1. K2NiGe2O6 [#20]: r2SCAN total magnetic moment per atom 0.18 μB per atom
2. CuRh2O4 [#227], -0.75% strain applied along the [110] axis: AM05 total magnetic moment per atom 0.07 μB per atom
3. CrTi2HfN4 [#47], under biaxial strain of +2% in the (001) plane, other dimensions fixed: PBEsol total magnetic moment per atom 0.23 μB per atom
4. TiTaO4 [Cmmm], at 10 GPa: LAK total magnetic moment per atom 0.13 μB per atom
5. La3TiAl2O9 [P4/mmm]: r2SCAN total magnetic moment per atom 0.05 μB per atom
6. CuAlCr4S8 [#216], under an applied pressure of 12 GPa: HSE06 total magnetic moment per atom 0.86 μB per atom
7. FePtPdNi [Pmmm], -4.5% biaxial strain in the (010) plane: LDA (VWN) total magnetic moment per atom 1.09 μB per atom
8. MnCoPtNi [#47]: LDA total magnetic moment per atom 1.20 μB per atom
9. RbMn4F13 [#82]: r2SCAN total magnetic moment per atom 0.89 μB per atom
10. HgMnTe2 [P-4m2]: HSE03 total magnetic moment per atom 0.00 μB per atom
11. Eu3Tl4Si6 [#164]: PBE+U total magnetic moment per atom 1.63 μB per atom
12. Na4FeNi3O8 [#12]: r2SCAN total magnetic moment per atom 0.50 μB per atom
13. Fe2NiB3 [#63]: PBEsol total magnetic moment per atom 0.22 μB per atom
14. Cr2OSBr2 [#25]: PBE total magnetic moment per atom 1.00 μB per atom
15. CoAg [#187], -3% strain applied along the [11-20] axis: PW91 total magnetic moment per atom 0.86 μB per atom
16. fluorite PrO2 [#225], under an applied pressure of 4 GPa: WC total magnetic moment per atom 0.33 μB per atom
17. TaNbCo4 [P-6m2], +1.2% biaxial strain in the (0001) plane: PBEsol (remark: doubtful) total magnetic moment per atom 0.38 μB per atom
18. ZrVN2 [P4/mmm]: r2SCAN total magnetic moment per atom 0.54 μB per atom
19. Fe3NiB4 [Pm], +2.4% biaxial strain in the (010) plane, other dimensions held: PBE total magnetic moment per atom 0.36 μB per atom
20. MnS [R-3m], +1.6% uniaxial strain along [0001]: r2SCAN total magnetic moment per atom 0.00 μB per atom
21. Ni4TiSiO8 [#216], same cell size and shape as Ni4TiGeO8: HSE06 total magnetic moment per atom 0.57 μB per atom
22. WNb2VO8 [#47]: PBE total magnetic moment per atom 0.19 μB per atom
23. Li3Cr2SbO6 [#12]: r2SCAN total magnetic moment per atom 0.00 μB per atom
24. Ba2TiMnO6 [#225]: PBEsol+U (remark: not the ground state) total magnetic moment per atom 0.30 μB per atom